DFT results

| crystal | symmetry | functional | remark | energy of formation [eV/atom] | measured |
|---|---|---|---|---|---|
| SrGa4 | I4/mmm, tetragonal | rev-vdW-DF2 | doubtful: it includes the strain energy of another functional's geometry | -0.43 | - |
| SrCl2 | Pnma, orthorhombic | PET-OMAD-S+D3(BJ) (machine-learned potential) | - | -2.66 | SrCl2 (cubic, Fm-3m): formation enthalpy = -828.9 kJ/mol (298 K) |
| BaCaTe2 | R-3m, rhombohedral | rMS-RPBEl | - | -1.78 | - |
| TiMo4AlC2 | P-6m2 | r²SCAN | - | -0.16 | - |
| La2ScInN4 | P4/mmm, tetragonal | vdW-DF3-opt1 | - | -1.05 | - |
| InAl3N2As2 | P3m1 | DFT-LDA | - | -0.45 | - |
| HfMoN2 | Pnnm | r²SCAN | - | -1.03 | - |
| NaZnSb | P63mc | PET-OMat-S (machine-learned potential) | - | -0.30 | - |
| AgCuAl2 | P63mc, hexagonal | HSE | - | -0.06 | - |
| TiHf3B4 | Pmm2, orthorhombic | optB86b-vdW | - | -0.76 | - |
| In2Al2As3P | Pmm2, orthorhombic | DFT-LDA | doubtful: it includes the strain energy of another functional's geometry | -0.34 | - |
| Zn2SeS | R3m, rhombohedral | GGA-PBEsol | - | -0.36 | - |
| Sc2SiAl | Pmma | MS2 | doubtful: it includes the strain energy of another functional's geometry | -0.47 | - |
| tetragonal scheelite LuNbO4 | - | BLYP | - | -3.32 | - |
| AgCuSc2Se4 | I-42m, tetragonal | GGA-PBEsol | - | -0.93 | - |
| Cs2Pb2I4ClBr | Amm2, orthorhombic | r2SCAN+SOC | - | -1.39 | - |
| LiTaF6 | Fm-3m, cubic | RPA@r2SCAN | - | -3.33 | - |
| RbHgScF6 | P312, trigonal | SevenNet-l3i5 (machine-learned potential) | - | -2.92 | - |
| LaAg4In | F-43m, cubic | MACE-MPA-0 (machine-learned potential) | - | -0.27 | - |
| ZrPtO4 | I41md | r²SCAN | - | -2.10 | - |
| Ti6BSb2 | P-62m | OFR2 | - | -0.58 | - |
| Ba4Tl3InSb4 | Cm, monoclinic | DFT-LDA | doubtful: it includes the strain energy of another functional's geometry | -0.70 | - |
| Sr2YAgS4 | P2/m, monoclinic | optB88-vdW | - | -1.92 | - |
| NaAgF6 | R-3, rhombohedral | rev-vdW-DF2 | doubtful: it includes the strain energy of another functional's geometry | -1.37 | - |
| La4ZnIn | P4/mmm, tetragonal | GGA-PBEsol | - | -0.23 | - |
| Na2BaSrSb2 | P-4m2 | PET-OMAD-S (machine-learned potential) | - | -0.78 | - |
| Sr2AlFeO6 | Fm-3m, cubic | WC | not the ground state; doubtful: it includes the strain energy of another functional's geometry | -2.46 | - |
| CdAl2S4 | R-3m, rhombohedral | MACE-MPA-0+D3(BJ) (machine-learned potential) | - | -0.95 | - |
| CsKNaLuF6 | I-4, tetragonal | AM05 | doubtful: it includes the strain energy of another functional's geometry | -3.24 | - |
| TaTi2N3 | P31m, trigonal | GGA-PBEsol | - | -1.22 | - |
| CaCo2As2 | P-3m1, trigonal | GGA-PBEsol | - | -0.55 | - |
| Ca10CuAg | I4/mmm | BEEF-vdW | - | -0.07 | - |